Mo3Nb2HfN6 [No. 189] was studied in LDA (remark: doubtful: it includes the strain energy of another functional's geometry), where its enthalpy of mixing ΔH_mix from the P-6m2 end members NbMoN2 and HfMoN2 equals -9.412 meV/atom.